DFT results

rev-vdW-DF2 run on VSeTe [P-6m2, No. 187], ε_biax = -1.2% in the (0001) plane finished: ε_⊥ (normal to the (0001) plane) = 1.367 %
PBEsol run on C40 tantalum digermanide, ε_biax = +1.5% in the (0001) plane finished: ε_⊥ (normal to the (0001) plane) = -0.493 %
PBE run on Si3C2Sn [P3m1], -2.4% biaxial strain in the (0001) plane finished: ε_⊥ (normal to the (0001) plane) = 1.073 %
PBE+D3(BJ) run on Ga4TeSe3 [P3m1, No. 156], ε_biax = -3% in the (0001) plane finished: ε_⊥ (normal to the (0001) plane) = 1.538 %